Calculated properties

TaAlAg2 (Pccm, no. 49), 2/2 SL by DFT (PBE) (remark: doubtful: it includes the strain energy of another functional's geometry) -> formation enthalpy 0.11 eV atom⁻¹
InGaSe2, free-standing 2D crystal, bilayer, one layer rotated by 180°, Se directly above Ga by r2SCAN+D3(BJ) -> computed direct band gap 1.448 eV